ωB97M-V//ωB97X-D3(BJ) gives gaseous SiF3(NMe2) (name: (dimethylamino)trifluorosilane) a N 2p AO contribution to the ionized MO (vertical ionization) of 68 %, a H 1s AO contribution to the ionized MO (vertical ionization) of 18 %, a C 2p AO contribution to the ionized MO (vertical ionization) of 5 % and a r.m.s. radius of the orbital that loses an electron on vertical ionisation of 1.5 Å. ωB97M-V//ωB97X-D3(BJ) gives gaseous BCl2(NSi2H6) (name: dichloro(disilylamino)borane) a N 2p AO contribution to the ionized MO (vertical ionization) of 55 %, a H 1s AO contribution to the ionized MO (vertical ionization) of 25 %, a Cl 3p AO contribution to the ionized MO (vertical ionization) of 13 % and a r.m.s. radius of the orbital that loses an electron on vertical ionisation of 2.0 Å. ωB97M-V//ωB97X-D3(BJ) gives gaseous TaCl4(NHMe) (name: tetrachloro(methylamido)tantalum) a N 2p AO contribution to the ionized MO (vertical ionization) of 62 %, a Cl 3p AO contribution to the ionized MO (vertical ionization) of 17 %, a H 1s AO contribution to the ionized MO (vertical ionization) of 9 %, a Ta 5d AO contribution to the ionized MO (vertical ionization) of 7 % and a r.m.s. radius of the orbital that loses an electron on vertical ionisation of 1.9 Å. ωB97M-V//ωB97X-D3(BJ) gives gaseous ZnH(NEtMe) (name: (ethylmethylamido)hydridozinc) a N 2p AO contribution to the ionized MO (vertical ionization) of 75 %, a H 1s AO contribution to the ionized MO (vertical ionization) of 18 % and a r.m.s. radius of the orbital that loses an electron on vertical ionisation of 1.5 Å. ωB97M-V//ωB97X-D3(BJ) predicts that gaseous GaCl2(NH2) (name: amidodichlorogallium) has a N 2p AO contribution to the ionized MO (vertical ionization) of 88 %, a Cl 3p AO contribution to the ionized MO (vertical ionization) of 7 % and a r.m.s. radius of the orbital that loses an electron on vertical ionisation of 1.4 Å. ωB97M-V//ωB97X-D3(BJ) gives gaseous SiCl(NMe2)3 (name: chlorotris(dimethylamino)silane) a N 2p AO contribution to the ionized MO (vertical ionization) of 71 %, a H 1s AO contribution to the ionized MO (vertical ionization) of 18 %, a C 2p AO contribution to the ionized MO (vertical ionization) of 4 % and a r.m.s. radius of the orbital that loses an electron on vertical ionisation of 1.8 Å. ωB97M-V//ωB97X-D3(BJ) gives gaseous Al(NH2)3 (name: triamidoaluminium) a N 2p AO contribution to the ionized MO (vertical ionization) of 99 % and a r.m.s. radius of the orbital that loses an electron on vertical ionisation of 1.9 Å. ωB97M-V//ωB97X-D3(BJ) gives gaseous Hdmamp (name: 1-dimethylamino-2-methyl-2-propanol) a N 2p AO contribution to the ionized MO (vertical ionization) of 63 %, a H 1s AO contribution to the ionized MO (vertical ionization) of 19 %, a C 2p AO contribution to the ionized MO (vertical ionization) of 9 % and a r.m.s. radius of the orbital that loses an electron on vertical ionisation of 1.6 Å. ωB97M-V//ωB97X-D3(BJ) gives gaseous Co(tBu-dad) (name: (1,4-di-tert-butyl-1,4-diazabutadiene)cobalt) (remark: a ground state's spin is unsure; spin-contaminated) a N 2p AO contribution to the ionized MO (vertical ionization) of 50 %, a C 2p AO contribution to the ionized MO (vertical ionization) of 42 %, a fraction of the vertically ionized orbital outside the occupied free-atom shells of 6 % and a r.m.s. radius of the orbital that loses an electron on vertical ionisation of 1.9 Å. ωB97M-V//ωB97X-D3(BJ) predicts that gaseous SiCl3(dmae) (name: trichloro(2-dimethylaminoethoxy)silane) has a N 2p AO contribution to the ionized MO (vertical ionization) of 65 %, a H 1s AO contribution to the ionized MO (vertical ionization) of 20 %, a C 2p AO contribution to the ionized MO (vertical ionization) of 6 % and a r.m.s. radius of the orbital that loses an electron on vertical ionisation of 1.6 Å. ωB97M-V//ωB97X-D3(BJ) predicts that gaseous tBuNHNH2 (name: tert-butylhydrazine) has a N 2p AO contribution to the ionized MO (vertical ionization) of 73 %, a C 2p AO contribution to the ionized MO (vertical ionization) of 13 %, a H 1s AO contribution to the ionized MO (vertical ionization) of 7 %, a N 2s AO contribution to the ionized MO (vertical ionization) of 5 % and a r.m.s. radius of the orbital that loses an electron on vertical ionisation of 1.5 Å. ωB97M-V//ωB97X-D3(BJ) gives gaseous NHEt (name: ethylaminyl radical) (remark: spin-contaminated) a N 2p AO contribution to the ionized MO (vertical ionization) of 79 %, a H 1s AO contribution to the ionized MO (vertical ionization) of 14 %, a C 2p AO contribution to the ionized MO (vertical ionization) of 5 % and a r.m.s. radius of the orbital that loses an electron on vertical ionisation of 1.3 Å. ωB97M-V//ωB97X-D3(BJ) gives gaseous SnCl3(NC4H8) (name: trichloro(pyrrolidino)tin) a N 2p AO contribution to the ionized MO (vertical ionization) of 69 %, a H 1s AO contribution to the ionized MO (vertical ionization) of 15 %, a C 2p AO contribution to the ionized MO (vertical ionization) of 6 %, a Cl 3p AO contribution to the ionized MO (vertical ionization) of 4 % and a r.m.s. radius of the orbital that loses an electron on vertical ionisation of 1.6 Å. ωB97M-V//ωB97X-D3(BJ) gives gaseous Mg(NEtMe)(OH) (name: (ethylmethylamido)(hydroxo)magnesium) a N 2p AO contribution to the ionized MO (vertical ionization) of 76 %, a H 1s AO contribution to the ionized MO (vertical ionization) of 19 % and a r.m.s. radius of the orbital that loses an electron on vertical ionisation of 1.5 Å. ωB97M-V//ωB97X-D3(BJ) gives gaseous TiCp(NH2)3 (name: triamido(cyclopentadienyl)titanium) a N 2p AO contribution to the ionized MO (vertical ionization) of 65 %, a C 2p AO contribution to the ionized MO (vertical ionization) of 22 %, a Ti 3d AO contribution to the ionized MO (vertical ionization) of 10 % and a r.m.s. radius of the orbital that loses an electron on vertical ionisation of 2.1 Å. ωB97M-V//ωB97X-D3(BJ) gives gaseous NHtBu (name: tert-butylaminyl radical) (remark: spin-contaminated) a N 2p AO contribution to the ionized MO (vertical ionization) of 78 %, a C 2p AO contribution to the ionized MO (vertical ionization) of 16 % and a r.m.s. radius of the orbital that loses an electron on vertical ionisation of 1.4 Å.